Simulation summary

We ran r²SCAN on BaAuGa2 [R-3m, rhombohedral] and found that its plasma frequency ω_p is 4.57 eV, its v_F,rms is 5.48 ×10⁵ m/s, its ρλ is 14.6 ×10⁻¹⁶ Ω m², its lowest plasma frequency ω_p is 3.04 eV, its largest intraband plasma frequency is 5.17 eV and its ρλ product along the best axis is 12.3 ×10⁻¹⁶ Ω m².
When La4IrSi [P2_1/m, monoclinic] is calculated with r²SCAN, the plasma frequency ω_p is 2.05 eV, the v_F,rms is 2.29 ×10⁵ m/s, the ρλ is 29.0 ×10⁻¹⁶ Ω m², the lowest plasma frequency ω_p is 1.86 eV, the largest intraband plasma frequency is 2.14 eV and the ρλ product along the best axis is 27.1 ×10⁻¹⁶ Ω m².